Calculated properties

Task: estimate the RPBE result for Ge dangling bond back-bonded to two Ge and one O near the Al2O3/Ge(001) interface (0.3 Å into the Ge from interface 2, the lower (001) face of Ge against Al2O3, total charge 0, reaction: Ge-H + HF → Ge-F + H2) (remark: one path at one site in one model; the reactants have a lower arrangement; not checked against measurements).
Answer: activation barrier in the forward direction 1.18 eV

Task: estimate the r2SCAN on r2SCAN+rVV10 geometries result for a Cl atom (in Cl2HSi; bonded to Si, and to Ga of the surface) of reacted SiHCl3 (split into Cl2HSi (on Ga and N) and Cl (on Ga)) on pristine GaN(10-10) (coverage 1.01 per nm²) (remark: other products may be lower).
Answer: ground-state QTAIM charge of Cl -0.71 e, atoms-in-molecules (AIM) charge on Cl with the core vacancy present and its charge counted -0.01 e and screening electrons gained by the adsorbate with the core hole (Bader count, which overstates charge transfer) 0.22

Task: estimate the PBEsol ΔSCF on r2SCAN+rVV10 geometries result for a surface Zn atom (bonded to 4 O; 1.3 Å below the adsorbate-free surface's top heavy atom; one of 3 alike) beside reacted AlMe3 (split into C2H6Al (on O) and CH3 (on Zn)) on hydroxylated wurtzite ZnO(0001), with 5.6 bridging OH per nm² (coverage 0.92 per nm²) (remark: its lab check passed, but had no case like this; the slab has an unscreened polarization field; the slab's own field lowers the top's lines by roughly 0.2 eV against the substrate's; other products may be lower).
Answer: ΔBE(Zn 2p3/2) vs. the substrate peak 0.28 eV

Task: estimate the r2SCAN+rVV10 result for the etch step Br2(g) → Br (on 1 S) + Br (on 2 Zn) (Br2 breaking its Br-Br bond) on bare ZnS(110) (zinc-blende phase) (1.22 nm² cell).
Answer: zero-point correction to the activation barrier from the adsorbed state -0.01 eV, ΔZPE of the transition state relative to the separated reactants 0.01 eV, zero-point energy correction to the pre-reaction adsorption energy 0.02 eV and ZPVE correction to ΔE_rxn (product relative to separated reactants) 0.01 eV